Task: estimate the r²SCAN result for VFeCo$_2$ [P4/mmm].
Answer: vanadium 3d density of states at the Fermi energy per eV per vanadium atom 0.49, iron 3d density of states at the Fermi energy per eV per iron atom 0.38 and cobalt 3d density of states at the Fermi energy per eV per cobalt atom 0.99

Task: estimate the r²SCAN result for La$_2$IrAu [P2$_1$/m].
Answer: lanthanum 5d density of states at the Fermi energy per eV per lanthanum atom 0.84, lanthanum 4f density of states at the Fermi energy per eV per lanthanum atom 0.077, iridium 5d density of states at the Fermi energy per eV per iridium atom 0.18 and gold 5d density of states at the Fermi energy per eV per gold atom 0.052

Q: What does r²SCAN give for Ni3Te2Se4 [C2/m]?
A: The nickel 3d density of states at the Fermi energy per eV per nickel atom is 0.38, the tellurium 5s density of states at the Fermi energy per eV per tellurium atom is 0.021, the tellurium 5p density of states at the Fermi energy per eV per tellurium atom is 0.24 and the selenium 4p density of states at the Fermi energy per eV per selenium atom is 0.32.

Q: What does r²SCAN give for AuSc$_4$Se$_3$ [P2/c]?
A: The gold 5d density of states at the Fermi energy per eV per gold atom is 0.079, the scandium 3d density of states at the Fermi energy per eV per scandium atom is 0.84 and the selenium 4p density of states at the Fermi energy per eV per selenium atom is 0.051.

Task: estimate the r²SCAN result for ScCr2B6 [P6/mmm].
Answer: scandium 3d density of states at the Fermi energy per eV per scandium atom 0.14, chromium 3d density of states at the Fermi energy per eV per chromium atom 0.60 and boron 2p density of states at the Fermi energy per eV per boron atom 0.065

Q: What does r²SCAN give for Fe$_{21}$Al$_2$B$_6$ [Fm-3m]?
A: The iron 3d density of states at the Fermi energy per eV per iron atom is 0.62, the aluminum 3p density of states at the Fermi energy per eV per aluminum atom is 0.30 and the boron 2p density of states at the Fermi energy per eV per boron atom is 0.28.

Q: What does r2SCAN+rVV10 give for Y$_2$Ag$_3$SnTe$_6$ [C2/m]?
A: The silver 4d density of states at the Fermi energy per eV per silver atom is 0.061, the yttrium 4d density of states at the Fermi energy per eV per yttrium atom is 0.085, the tin 5s density of states at the Fermi energy per eV per tin atom is 0.27, the tin 5p density of states at the Fermi energy per eV per tin atom is 0.066, the tellurium 5s density of states at the Fermi energy per eV per tellurium atom is 0.007 and the tellurium 5p density of states at the Fermi energy per eV per tellurium atom is 0.24.

Q: What does r²SCAN give for Zr2Cu2SnSiAs2 [P-4m2]?
A: The arsenic 4p density of states at the Fermi energy per eV per arsenic atom is 0.077.

Task: estimate the r²SCAN result for Sr3Zn8Ga3 [C2/m].
Answer: strontium 4d density of states at the Fermi energy per eV per strontium atom 0.56, zinc 3d density of states at the Fermi energy per eV per zinc atom 0.008, gallium 4s density of states at the Fermi energy per eV per gallium atom 0.040 and gallium 4p density of states at the Fermi energy per eV per gallium atom 0.47

Q: What does r²SCAN give for CaPd$_5$P$_2$ [Immm]?
A: The calcium 3d density of states at the Fermi energy per eV per calcium atom is 0.35, the palladium 4d density of states at the Fermi energy per eV per palladium atom is 0.49 and the phosphorus 3p density of states at the Fermi energy per eV per phosphorus atom is 0.74.

Q: What does r²SCAN give for zinc [P6$_3$/mmc]?
A: The zinc 3d density of states at the Fermi energy per eV per zinc atom is 0.004.

Task: estimate the r²SCAN result for Na$_3$MnSb$_2$Se$_6$ [C2/m].
Answer: manganese 3d density of states at the Fermi energy per eV per manganese atom 0.43, antimony 5s density of states at the Fermi energy per eV per antimony atom 0.41, antimony 5p density of states at the Fermi energy per eV per antimony atom 0.024 and selenium 4p density of states at the Fermi energy per eV per selenium atom 0.71